First-principles data

r2SCAN gives intermetallic SrCa₅Mg₃ in P6₃/mcm an average QTAIM charge of Sr of 1.00 e, an average QTAIM charge of Ca of 1.10 e and an average QTAIM charge of Mg of -2.17 e.

r²SCAN with spin–orbit coupling gives intermetallic FrK₂Ga₉ in I4̄m2 a spin splitting of the valence band of 22 meV, a spin splitting of the conduction band of 1 meV and a conduction-band spin-splitting constant α of 0.13 eV Å.